Simulation summary

* Pt₂MgCa₂ in Immm, no. 71: DFT-PBEsol (remark: not checked against measurements) Sharvin conductance per unit area through the (111) plane 0.549 ×10¹⁵ S/m², orientation-averaged ballistic conductance per unit area 0.516 ×10¹⁵ S/m²
* Ag₂SrGe₂ in I4/mmm, no. 139: LAK (remark: not checked against measurements) Sharvin conductance per unit area through the (001) plane 0.519 ×10¹⁵ S/m², Sharvin conductance per unit area through the (100) plane 0.423 ×10¹⁵ S/m², Sharvin conductance per unit area through the (110) plane 0.429 ×10¹⁵ S/m², Sharvin conductance per unit area through the (101) plane 0.440 ×10¹⁵ S/m², Sharvin conductance per unit area through the (111) plane 0.433 ×10¹⁵ S/m², orientation-averaged ballistic conductance per unit area 0.460 ×10¹⁵ S/m²
* Ni₃Zr₂Si₄ in Cmce, no. 64, at the r2SCAN equilibrium geometry, lattice constants ordered a < c < b: DFT-PBEsol Sharvin conductance per unit area through the (001) plane 0.376 ×10¹⁵ S/m², Sharvin conductance per unit area through the (100) plane 0.436 ×10¹⁵ S/m², Sharvin conductance per unit area through the (010) plane 0.251 ×10¹⁵ S/m², Sharvin conductance per unit area through the (110) plane 0.426 ×10¹⁵ S/m², Sharvin conductance per unit area through the (101) plane 0.417 ×10¹⁵ S/m², Sharvin conductance per unit area through the (011) plane 0.360 ×10¹⁵ S/m²
* Sn₂NaAs₂ in R3̄m, no. 166, r2SCAN-relaxed structure: r²SCAN+SOC (remark: without dispersion, so weakly bound layers or chains may lie too far apart) Sharvin conductance per unit area through the (0001) plane 0.157 ×10¹⁵ S/m², Sharvin conductance per unit area through the (101̄0) plane 0.235 ×10¹⁵ S/m², Sharvin conductance per unit area through the (112̄0) plane 0.239 ×10¹⁵ S/m², Sharvin conductance per unit area through the (101̄1) plane 0.232 ×10¹⁵ S/m²